* clean (110) surface of RuAl, surface Ru atom (bonded to H, 6 Al and 4 Ru; level with the adsorbate-free surface's top heavy atom) beside intact adsorbed SiMe3(NMe2), θ = 1.00 nm⁻²: r2SCAN ΔSCF on r2SCAN+rVV10 geometries (remark: its lab check passed, but had no case like this) Ru 3d5/2 core-level shift with respect to the substrate line -0.07 eV, Ru 3d5/2 XPS shift due to initial-state effects, measured from the substrate's own peak 0.04 eV, final-state component of the Ru 3d5/2 CLS (referenced to the substrate line) -0.11 eV